First-principles data

Within DFT (r2SCAN), MnFeCo3Ni2Pd in C2/m is found to have a magnetic moment per atom of 1.74 μB per atom.
Within DFT (r2SCAN), Sr4Al2C in I4_1/amd is found to have a density of 3.166 g/cm³, a nearest-neighbor distance averaged over all atoms of 2.786 Å, a cell length a of 5.245 Å, a lattice parameter c of 31.77 Å and a mean bond length between the Al site and its 12 nearest neighbours of 3.692 Å.
Within DFT (PBEsol), Ru2Co3Rh in Pmm2 is found to have a reflectance at 589 nm of 76.05 %, a 589 nm refractive index of 3.011, an extinction coefficient at 589 nm of 5.848, a 193 nm refractive index of 0.931 and an extinction coefficient at 193 nm of 2.187.
MnSi2 in P4/mmm was studied in DFT (r2SCAN), where its V/N equals 13.0 A^3/atom.